[r2SCAN] Ta2W5 (C2/m), +3% biaxial strain in the (001) plane, other dimensions held: mean distance to the nearest neighbour = 2.793 Å, shortest distance from Ta to its first shell of neighbours = 2.819 Å, longest distance from Ta to its first shell of neighbours = 3.292 Å